Computed values

Compound, Space group, System, Functional, Remark, Result
trigonal In3Ga5Se4S4, No. 156, "I(Se) defect (site 4 of 4), 1 in 12", LDA, -, calculated widest gap near the Fermi level 0.449 eV; calculated gap between filled and empty levels 0.000 eV
Hf4TiSSe9, -, "neutral v(Hf) defect (site 1 of 4) in a sheet, 30-atom cell", LDA, "doubtful: the moment doesn't fit the electron count, so bands are partly filled on this k-mesh", calculated widest gap near the Fermi level 0.444 eV; calculated gap between filled and empty levels 0.000 eV
monoclinic SnGeTe2, No. 5, "neutral Ge(Sn) defect (site 3 of 3), 36-atom cell", HSE06, -, calculated widest gap near the Fermi level 0.517 eV; calculated gap between filled and empty levels 0.517 eV
tetragonal Ga2S2Se, No. 109, "Al(Ga) defect, 1 in 12", LDA, -, calculated widest gap near the Fermi level 2.173 eV; calculated gap between filled and empty levels 2.173 eV
Bi2Sb4SeTe8, -, "neutral Se(Sb) defect (site 3 of 4) in a sheet, 30-atom cell", HSE06, "doubtful: a missing or small moment may come from starting with too little spin, or none", calculated widest gap near the Fermi level 0.866 eV; net spin moment of the cell 0.000 μB; largest spin moment on one atom 0.000 μB
tetragonal MgGeAs2, No. 122, -, HSEsol, -, calculated widest gap near the Fermi level 1.527 eV; calculated gap between filled and empty levels 1.527 eV
MgZn5Te6, P3m1, -, DD-r2SCANH, -, calculated widest gap near the Fermi level 2.523 eV; calculated gap between filled and empty levels 2.523 eV
tetragonal In2SnTe, No. 122, "Ge(Sn) defect, 1 in 8", PBEsol0, doubtful, calculated widest gap near the Fermi level 0.657 eV; calculated gap between filled and empty levels 0.657 eV